1. orthorhombic antimony(III) selenide: r²SCAN+D3(BJ) formation energy -0.29 eV per atom [expt.: formation enthalpy = -30.5 kcal/mol (298 K, high-temperature calorimetry)]
2. CuLi (space group #123): DFT (LDA) (remark: doubtful: it includes the strain energy of another functional's geometry) alloy formation energy referenced to the Fm3̄m phases of lithium and copper 39.43 meV/atom
3. (110)-oriented rocksalt barium monotelluride surface, d_slab = 14.7 Å: DFT (PBE) surface energy 0.56 J/m2
4. Janus SnSSe, nanosheet, 5-layer: PBE+D3(BJ) average nearest-neighbor distance ⟨d_NN⟩ 2.639 angstrom, thickness between the outermost atoms 26.77 angstrom, average layer spacing d_avg 5.925 angstrom
5. SnO (stannous oxide) (space group #31), nanosheet, 4-layer: HSEsol VBM depth below vacuum 5.60 eV [expt.: SnO (P4/nmm): ionisation energy = 4.65 eV (film, p-type, measured in air, photoelectron spectroscopy in air)]
6. NbHf₂TiO₈ (space group #12), neutral oxygen vacancy defect (Vac(O)) (next to 1 Hf, 1 Nb and 1 Ti), supercell of 36 atoms: DFT (r2SCAN) electronic DOS in a window of about ±0.4 eV centered on the Fermi energy 0.237 states/eV per atom
7. NiCo₂Fe₃ (space group #123): MEAM (force field) volume 11.6 Å^3/atom
8. Al3InSb2As2 (space group Cmm2): DFT (PBE) volume 28.2 Å^3/atom